Computed values

* InTe (indium telluride) in C2/m: PET-MAD-S 1.6+D3(BJ) (machine-learned potential) (remark: doubtful: it relaxed to a cell whose proportions differ from the given one's by over 8%) lowest zone-center optical phonon frequency (negative if imaginary) 55.11 cm-1
* AgSe3 (silver selenide) in Im-3m: DFT-PBE lowest zone-center optical phonon frequency (negative if imaginary) 80.34 cm-1
* B2 ScAl, -2.4% biaxial strain in the (001) plane: DFT-PBE (remark: doubtful: differences from other cells or methods may come from unequal k-meshes, smearings or other settings) lowest zone-center optical phonon frequency (negative if imaginary) 279.5 cm-1
* Zn4S2SeTe in P3m1: DFT-PBEsol lowest zone-center optical phonon frequency (negative if imaginary) 41.03 cm-1
* intermetallic Au3Cu5Sn8 in Pm: PET-OMat-S (machine-learned potential) lowest zone-center optical phonon frequency (negative if imaginary) 37.66 cm-1
* SrCdZnAs2 (strontium cadmium zinc arsenide) in P3m1, +1% biaxial strain in the (0001) plane: DFT-PBEsol lowest zone-center optical phonon frequency (negative if imaginary) 55.14 cm-1
* ordered Mg0.25Zn0.75O in I-42m: DFT-PBE lowest zone-center optical phonon frequency (negative if imaginary) 136.5 cm-1
* Al4AsP3 in P-43m: PET-MAD-S 1.6 (machine-learned potential) lowest zone-center optical phonon frequency (negative if imaginary) 125.8 cm-1
* ZnSc2PbO6 (zinc scandium lead oxide) in P-6m2: SevenNet-l3i5 (machine-learned potential) lowest zone-center optical phonon frequency (negative if imaginary) -90.79 cm-1
* damiaoite (PtIn2), +1% biaxial strain in the (001) plane: DFT-PBEsol lowest zone-center optical phonon frequency (negative if imaginary) 132.9 cm-1
* O3 Si1 Zn1 in R32: rigid-ion Morse (force field) lowest zone-center optical phonon frequency (negative if imaginary) 146.1 cm-1
* ordered CdSe0.5Te0.5 in R3m: DFT-PBEsol lowest zone-center optical phonon frequency (negative if imaginary) 30.56 cm-1